First-principles data

When Bi3Sb3S2Te7 (space group P1) is calculated with PET-OMat-S+D3(BJ) (machine-learned potential) (remark: doubtful), the Voigt–Reuss–Hill shear modulus is 18.03 GPa, the polycrystalline Young's modulus (Hill) is 46.53 GPa and the ν_H is 0.290.

We ran MACE-MPA-0 (machine-learned potential) on CoNiCu2 (space group P3m1) and found that its Voigt–Reuss–Hill shear modulus is 65.57 GPa, its polycrystalline Young's modulus (Hill) is 173.0 GPa, its C11 is 264.9 GPa, its C12 is 132.5 GPa, its C13 is 88.43 GPa and its C33 is 291.0 GPa.

We ran EAM (force field) on TaNi5 (space group C2/m) and found that its Voigt–Reuss–Hill shear modulus is 86.10 GPa, its polycrystalline Young's modulus (Hill) is 226.1 GPa, its ν_H is 0.313, its polycrystalline longitudinal elastic wave velocity v_l is 5.278 km/s, its transverse sound velocity v_t of the polycrystalline aggregate is 2.755 km/s and its θ_D^el is 405.7 K.

When Ba2In2O5 (space group C2/m) is calculated with MACE-MPA-0+D3(BJ) (machine-learned potential), the Voigt–Reuss–Hill shear modulus is 37.10 GPa, the polycrystalline Young's modulus (Hill) is 95.70 GPa, the ν_H is 0.290, the polycrystalline longitudinal elastic wave velocity v_l is 4.533 km/s, the transverse sound velocity v_t of the polycrystalline aggregate is 2.466 km/s and the θ_D^el is 314.5 K.